First-principles data

A (001) slab of tetragonal BaMg2Ag3 [I4/mmm] was studied in PET-MAD (on structures that it relaxed, not DFT), where its MLIP activation barrier Ea for NH3 dissociation from the gas phase at MLIP-optimized geometries equals 0.12 eV and its energy barrier for NH3(ads) dissociation from a machine learning force field (MLFF), with structures optimised by the same model equals 0.65 eV.
A (010) slab of orthorhombic ThNi [Cmcm] was studied in r²SCAN+rVV10, where its electron work function equals 2.82 eV.
A (21-30) slab of hexagonal CuS [P63mc] was studied in DFT (r2SCAN), where its surface formation energy equals 0.55 J/m².
Within r²SCAN+rVV10, Chevrel-phase SnMo6Se8 is found to have a net magnetic moment μ of 0.00 μ_B/atom.